ZrNiGe (P6̄2m) was studied in SCAN+rVV10 (remark: doubtful: it includes the strain energy of another functional's geometry), where its enthalpy of formation equals -0.84 eV/atom.
CaZn₂WO₆ (R3) was studied in r²SCAN, where its volume per atom equals 11.9 Å³ per atom.
GaVO₄ (gallium vanadate) (I4̄) (2 GPa) was studied in GAM, where its volume per atom equals 17.1 Å³ per atom.
NiAs-type barium monoxide (P63/mmc starting geometry) was studied in HSE06, where its theoretical energy gap equals 3.78 eV. Experiment gives BaO (rocksalt, Fm-3m) a band gap of 4.0 eV.